Simulation summary

## CsCdAsBr6 [P312, #149]
r2SCAN+rVV10 results
in-plane electron effective mass m*_ab: 2.2 m_e
conduction-band effective mass along c: 2.3 m_e

## Sc2ZrRu3 [P-3m1, #164]
r2SCAN meta-GGA results
CIELAB lightness L*: 74
redness (a*): -1
CIELAB yellow-blue coordinate b*: 4
CIELAB chroma C*: 4

## Sc4FeIr3 [I4/mmm]
r2SCAN meta-GGA results
highest spin moment in any atom-centred sphere: 2.38 Bohr magnetons

## MgSiAsP [Cc, #9]
r2SCAN meta-GGA results
m_e*: 0.36 m_e